Calculated properties

Calculations on trigonal WNb3Se2Te6 [P3m1] with rVV10 yield an energy of formation of -0.35 eV per atom.
With SevenNet-0 (machine-learned potential), we obtain for rhombohedral Mg2HfGeO6 [R3] an energy of formation of -2.66 eV per atom.